Q: What does r2SCAN meta-GGA give for orthorhombic YPdZn (space group Cmcm, orthorhombic)?
A: The cell volume per atom is 19.4 Å³/atom.

Q: What does r2SCAN meta-GGA give for Ga4P2AsSb (space group P3m1) (-2% uniaxial strain along [1-100])?
A: The cell volume per atom is 22.6 Å³/atom.